MACE-MPA-0 (machine-learned potential) run on Br4 Cl3 I1 In4 Tl4 (I4mm, no. 107) finished: enthalpy of formation = -0.88 eV atom⁻¹
LDA run on GaAlN2 (P3m1) (remark: doubtful: it includes the strain energy of another functional's geometry) finished: enthalpy of formation = -1.27 eV atom⁻¹
MS2 run on Au1 Br2 I1 Rb1 (P-1, no. 2) (remark: doubtful: it includes the strain energy of another functional's geometry) finished: enthalpy of formation = -0.90 eV atom⁻¹
SevenNet-0 (machine-learned potential) run on Se4 Sn1 Zr1 (C2/m, no. 12) (remark: doubtful: it includes the strain energy of another functional's geometry) finished: enthalpy of formation = -0.83 eV atom⁻¹
PBEsol run on Ga4AlSb5 (R3m) finished: enthalpy of formation = -0.12 eV atom⁻¹
PBEsol run on Ba1 O6 Sc1 Sr1 Ta1 (F-43m, no. 216) finished: enthalpy of formation = -3.29 eV atom⁻¹
LDA run on Pb4 Se5 Sn1 (I4/mmm, no. 139) (remark: doubtful: it includes the strain energy of another functional's geometry) finished: enthalpy of formation = -0.48 eV atom⁻¹
r²SCAN run on Ba3 Nb1 O9 Sr1 Ta1 (P3m1, no. 156) finished: enthalpy of formation = -3.27 eV atom⁻¹
LDA run on Cs5RbAu2Ge8 (Pm) finished: enthalpy of formation = -0.36 eV atom⁻¹
PBEsol run on Co6 Fe1 Pt1 (Fm-3m, no. 225) finished: enthalpy of formation = 0.00 eV atom⁻¹
SCAN run on ordered Sn0.25Ge0.125Si0.625 (P1, no. 1) (remark: doubtful: it includes the strain energy of another functional's geometry) finished: enthalpy of formation = 0.14 eV atom⁻¹
PBE run on ordered NiGe0.5Si0.5 (Pmn21, no. 31) finished: enthalpy of formation = -0.40 eV atom⁻¹